DFT results

r2SCAN meta-GGA predicts that La6CoIr2Au in R3 has a shear modulus of elasticity of 14.8 GPa, an E of 38.6 GPa, a Poisson ratio of 0.31, a crystallographic density Dx of 8.04 g/cm3, a modulus of hydrostatic compression of 33.1 GPa and a universal anisotropy index A^U of 0.54.
r2SCAN+rVV10 gives Cr₂TiSe₆ in #12 a shear modulus of elasticity of 14.3 GPa, an E of 38.2 GPa, a Poisson ratio of 0.34, a crystallographic density Dx of 5.39 g/cm3, a modulus of hydrostatic compression of 36.7 GPa and a universal anisotropy index A^U of 5.9.
r2SCAN meta-GGA gives Y2AgAuO4 in P-6m2 a shear modulus of elasticity of 29.4 GPa, an E of 81.4 GPa, a Poisson ratio of 0.39, a crystallographic density Dx of 6.88 g/cm3, a modulus of hydrostatic compression of 117 GPa and a universal anisotropy index A^U of 6.7.
r2SCAN+U predicts that Cr₄OF₁₁ in #5 has a shear modulus of elasticity of 50.9 GPa, an E of 114 GPa, a Poisson ratio of 0.12, a crystallographic density Dx of 3.93 g/cm3, a modulus of hydrostatic compression of 45.1 GPa and a universal anisotropy index A^U of 2.7.